Simulation summary

Formula  Symmetry  Functional  Remark  Frequency of the lowest Γ-point optical mode (negative values denote imaginary frequencies) [cm-1]
Al<sub>3</sub>CuTi<sub>2</sub>  P6<sub>3</sub>/mmc  EAM (force field)  doubtful: it relaxed to a cell whose proportions differ from the given one's by over 8%  -49.07
Hg<sub>2</sub>Cd<sub>3</sub>SeTe<sub>4</sub>  Imm2  GGA-PBEsol  -  21.39
ZnCaBaP<sub>2</sub>  Cmc2<sub>1</sub>  GGA-PBEsol  -  67.28
ScLaC  Pmmn  GGA-PBEsol  -  69.35
ScGdO<sub>3</sub>  P2<sub>1</sub>/m  r²SCAN  -  107.7
Rh<sub>4</sub>TiMg<sub>3</sub>  R-3m  GGA-PBEsol  -  116.7
Ag<sub>2</sub>Pd<sub>3</sub>Pt  P2<sub>1</sub>/m  GGA-PBEsol  -  59.05
NiPt<sub>3</sub>Co<sub>4</sub>  Immm  MACE-MPA-0 (machine-learned potential)  -  87.01
GaPdCaSr  Amm2  GGA-PBEsol  -  80.26
Ru<sub>2</sub>LaGeN  Cmcm  PET-MAD-S 1.6 (machine-learned potential)  -  95.83
Al<sub>5</sub>Ta<sub>4</sub>  I4/mmm  SevenNet-l3i5 (machine-learned potential)  -  88.12
Ti7Nb3  C2/m  PET-OMat-S (machine-learned potential)  -  -49.91
CuAu<sub>4</sub>  I4/mmm  GGA-PBEsol  -  49.13
Au<sub>4</sub>HfSc  C2/m  PET-OMat-S (machine-learned potential)  -  72.40
Ni<sub>8</sub>Pt  I4/mmm  PET-OMat-S (machine-learned potential)  -  133.3
InPd<sub>2</sub>  C2/m  PET-OMAD-S (machine-learned potential)  -  89.47
CuRuYLa  F-43m  SevenNet-l3i5 (machine-learned potential)  -  71.63
Cu<sub>3</sub>Ti<sub>2</sub>Si  P6<sub>3</sub>/mmc  GGA-PBEsol  -  111.0
NbPt6Ni2  C2/m  MACE-MPA-0 (machine-learned potential)  -  89.77
MgRuRhSi  F-43m  GGA-PBEsol  -  207.0
SnBa<sub>4</sub>F<sub>10</sub>  I4/m  SevenNet-l3i5 (machine-learned potential)  -  -84.72
BiInS  C2/m  rVV10  -  37.02
Sr3Au2Sn2  C2/m  GGA-PBEsol  -  51.58
PdScP  Pnma  GGA-PBEsol  -  89.15
BaSrGe3  Cmcm  GGA-PBEsol  -  -33.92
AuScBaTe<sub>3</sub>  P2<sub>1</sub>/m  PET-OMAD-S (machine-learned potential)  -  30.02
Ga<sub>2</sub>Ni<sub>3</sub>Mn  P-3m1  PET-OMat-S (machine-learned potential)  -  79.84
MnCo3Ga2  Cmmm  GGA-PBEsol  -  105.5
NaKRbSb  P-3m1  GGA-PBEsol  -  38.16
Mg3Pb4Se7  C2/m  PET-OMAD-S (machine-learned potential)  -  39.69
Ti2RhS4  C2/m  PET-MAD-S 1.6 (machine-learned potential)  -  132.8
ZnLiNaTe<sub>2</sub>  P3m1  PET-MAD-S 1.6 (machine-learned potential)  -  52.96